Computed values

Hf2TiN2 (space group R-3m), shear strain of +1.12% between the [0001] and [1-100] directions by DFT (r2SCAN) -> avg. NN distance r_NN 2.194 angstrom, min. Ti–1NN distance 2.172 angstrom, maximum first-shell Ti–neighbour separation r_max 2.186 angstrom